Crystal; Symmetry; Functional; Nv*K* for holes (p = 10²⁰ cm⁻³, T = 600 K); Thermoelectric power factor (PF) along the most favorable axis divided by that of an untextured polycrystal, for holes
LiBaP; P-6m2; r2SCAN meta-GGA; 2.0; 1.73